optB86b-vdW run on In2Se (space group Cmcm), on the lattice of In2Te finished: computed band gap = 0.00 eV